DFT results

ωB97M-V/SMD//B3LYP-D4 with no outer waters gives the aqueous species Mn(C$_5$H$_7$O$_2$)(H$_2$O)$_4$²⁺ (octahedral, quintet, ligand bound by 2 carbonyl O; ligand, in any protonation state: acetylacetonate) an intrinsic atomic orbital (IAO) charge of the Mn atom of 1.71 e, an intrinsic atomic orbital charge on the acetylacetonate ligand of -0.26 e, an average intrinsic atomic orbital (IAO) charge per coordinated water molecule of 0.14 e, a partial charge on the most positive H atom from intrinsic atomic orbital analysis of 0.455 e and an unpaired spin population on the Mn atom of 3.91.

r²SCAN+rVV10 gives the reaction TaCl5 → TaCl4* + Cl* (dissociative adsorption) on clean monoclinic HfO$_2$ (-111) surface (cell area 1.31 nm²) a newly formed Ta–O bond distance in the final state of 1.85 angstrom and a newly formed Cl–Hf bond distance in the final state of 2.41 angstrom.